{"formula": "Mo(NH)I4 adsorbed on the Mo/N-terminated (001) surface of β-Mo2N", "xc": "rev-vdW-DF2", "remark": "a pose with a barely broken bond is lower; close to its periodic image, so may depend on the cell's size; some starts fell apart, so it may be short-lived", "N-H bond length within the adsorbate [Å]": 1.03}